r2SCAN on r2SCAN+rVV10 geometries predicts that reacted N2O (turned into CH3N2O (with CH3 from the slab, on Si)) on α-cristobalite SiO2(101) with 4.9 Si-CH3 per nm² (coverage 0.61 per nm²) (remark: other products may be lower) has a ΔE_vac (adsorbate-covered minus adsorbate-free surface) of -0.10 eV.
RPBE on r2SCAN geometries predicts that Nb on W's site in amorphous W2N (mean over sites) (remark: not checked against measurements; a learned potential made the glass) has a substitutional defect formation energy (bulk Nb and bulk W reservoirs) of -0.58 eV.
DFT-LDA predicts that wurtzite GaN co-doped with Zn (12.5% of cation sites) and Sn (12.5% of cation sites) (stress-free, one quasi-random Ga36Zn6Sn6N48 cell) (remark: not checked against measurements) has an open-circuit longitudinal sound velocity along the c axis of 7.55 km s⁻¹.
r2SCAN meta-GGA predicts that a complex of hydrogen at an interstitial site and a titanium atom occupying a hafnium lattice site in baddeleyite-type hafnia (in its lowest form at each charge) (remark: the pair may not be bound; not checked against measurements) has a (0/2−) CTL above the VBM of 3.57 eV, a linear pressure coefficient of ε(0/-2) − E_VBM of 18 meV/GPa and a pressure coefficient of the (0/-2) transition level relative to the conduction band, as depth below the CBM of -13 meV/GPa.
ωB97M-V without VV10//ωB97X-D3(BJ) predicts that gaseous AuMe(C2H4) (name: (ethylene)(methyl)gold) has a permanent dipole moment (PDM) of 3.47 D.
HISS gives interstitial H near the interface of SiO2 on Si0.75Ge0.25(001) strained to Si (3.9 Å into the Si0.75Ge0.25 from interface 2, bonded to 2 Si at charge +1, bonded to 1 Si at charge -1, Fermi level at the VBM of Si0.75Ge0.25, against H2 molecules) (remark: one site in one model; not checked against measurements) an E_f (q = +1) of 0.86 eV, an E_f (q = 0) of 1.67 eV and an E_f (q = -1) of 2.34 eV.
DFT (PBEsol) predicts that diffusion of the Cu self-interstitial along the coincidence interface of Al-terminated θ-CuAl2(001) with TiN(001) (matched at 1:4 surface cells, rotated by 0°, TiN strained by 0.3% and 0.3%) (remark: the same calculation in r2SCAN missed its lab check; an idealized interface) has a ΔEm ([010]) of 1.70 eV, a ΔEm ([-100]) of 1.70 eV, a lowest-direction migration energy relative to bulk of 1.03 eV and a migration barrier in the easiest direction minus the bulk's, plus the segregation energy of -0.44 eV.
r2SCAN+rVV10 predicts that polar o-phase (Pca21) ZrO2 containing uncompensated O vacancies at a site concentration of 4.69% (stress-free, Zr32O61 cell) (remark: not checked against measurements) has a lattice parameter a of 5.268 angstrom, a cell parameter b of 5.064 angstrom and a lattice constant c of 5.052 angstrom.
ωB97M-V with measured sublimation enthalpies and rev-vdW-DF2's formation energy of the solid gives the reaction Ta(CH3)3Cl2(g) + 2 Si3H8(g) → TaSi2(s) + SiCl2(g) + 3 SiH3CH3(g) + 7/2 H2(g) (remark: this method missed its lab check) an enthalpy of reaction at 298 K of -3.08 eV.
harmonic transition-state theory on optB88-vdW//rev-vdW-DF2 predicts that CH3C(C)CHC* + O* -> CH2C(C)CHC* + OH* on Ru (0001) (remark: the same calculation in rev-vdW-DF2 missed its lab check on barriers) has a log10 of the forward rate constant in site⁻¹ s⁻¹ at 200 °C and unit coverages of -2.3, a log10 of the forward rate constant in site⁻¹ s⁻¹ at 300 °C and unit coverages of 0.3, a log10 of the forward rate constant in site⁻¹ s⁻¹ at 400 °C and unit coverages of 2.1 and a log10 of the site-normalized backward rate constant in s⁻¹ at unit coverages, 300 °C of 6.4.
RPBE-D3//r2SCAN+rVV10 predicts that MoOCl4 adsorbed on Si(100)-(2×1), with one H on each dimer atom (coverage 0.85 per nm², reacted: split into MoCl4 (on H) and O (on Si), 1 Mo-O bond opened) (remark: not checked against measurements; other products may be lower) has a reactive chemisorption energy, gas-phase reference (negative = exothermic) of -1.68 eV.
transition-state theory on optB88-vdW//r2SCAN+rVV10 predicts that the reaction AlEt3 → AlEt2* + Et* (AlEt3 = triethylaluminium) at a full inhibitor layer of aniline (bound by aniline → C6H6N* + ½ H2; 2.0 per nm²) on clean W(110) surface (1.48 nm² cell, gas at 10 Pa) (remark: not checked against measurements; with estimated vibrations) has a log10(r_net / s⁻¹) per site at 150 °C, competing reactions neglected of 2.8, a log10(r_net / s⁻¹) per site at 250 °C, competing reactions neglected of 2.4 and a log10(r_net / s⁻¹) per site at 350 °C, competing reactions neglected of 2.0.
rev-vdW-DF2//r2SCAN+rVV10 gives the reaction HexSH → C6H13S* + H* (by S-H scission, with the H going to the surface's N; HexSH = hexanethiol) on TiN(100) (clean surface) (1.16 nm² cell) (remark: r2SCAN+rVV10 missed its lab check on barriers; crowded by its periodic images) a reaction barrier from the adsorbed state of 0.28 eV.
rev-vdW-DF2 predicts that the elementary step Mo(cyclo[CCHCHCHCHCH])(CO)3(ads) → Mo(CO)3(ads) + cyclo[CCHCHCHCHCH](ads) on the Mo(110) surface (remark: this method puts whole depositions too far uphill) has a reaction energy for separately adsorbed reactants and products of -0.40 eV.
PBEsol (partly with r2SCAN force constants) + T-matrix and Boltzmann transport gives a vacancy on O's site in α-gallium(III) oxide (charge +2, no free-carrier scattering, 1e20 defects/cm³) (remark: the same calculation in r2SCAN missed its lab check on dopants that give free carriers; the defect's scattering is probably a little low; the change in the bonds probably reaches beyond the atoms calculated; a lower structure may have been missed; this charge state may not be the stable one) a mean phonon relaxation rate due to defect scattering at 1.5 THz of 4.2 ns⁻¹, a mean phonon relaxation rate due to defect scattering at 2 THz of 14 ns⁻¹, a mean phonon relaxation rate due to defect scattering at 3 THz of 68 ns⁻¹, a mean phonon relaxation rate due to defect scattering at 4 THz of 75 ns⁻¹, a mean phonon relaxation rate due to defect scattering at 6 THz of 66 ns⁻¹ and a mean phonon relaxation rate due to defect scattering at 8 THz of 130 ns⁻¹.
r2SCAN meta-GGA predicts that Sn-doped 4H-SiC (P6₃mc, 1.3×10²¹ cm⁻³, 2.78% of C sites substituted) (periodic array of neutral dopants, site beside 4 Si (hexagonal), at the undoped r2SCAN lattice, a competing form, moved to the site beside 4 Si (quasi-cubic), site symmetry 3m) (remark: not checked against measurements) has an E_rel vs. the preferred configuration of 3m site symmetry of 0.01 eV, an average Sn nearest-neighbor distance of 2.264 angstrom, a minimum nearest-neighbour distance of Sn of 2.263 angstrom, a maximum nearest-neighbour distance of Sn of 2.267 angstrom and a Sn off-center displacement of 0.06 angstrom.